DFT results

The Al_Pd + Pd_Al antisite pair in intermetallic Ba2Pd2Al3 (C2/m) (charge: 0) was studied in r2SCAN meta-GGA, where its formation energy of a close antisite pair equals 0.80 eV.
Ge and Ni on each other's sites in TaNiGe (Pnma) (charge: 0) was studied in r2SCAN meta-GGA, where its formation energy of a close antisite pair equals 2.27 eV.
Within r2SCAN meta-GGA, As/V site exchange in vanadium arsenide VAs (Cmcm) (charge: 0) is found to have a formation energy of a close antisite pair of 6.72 eV.
Within r2SCAN meta-GGA, the Cr_Ir + Ir_Cr antisite pair in intermetallic CrIr3 (Pm-3m) (charge: 0) is found to have a formation energy of a close antisite pair of 0.97 eV.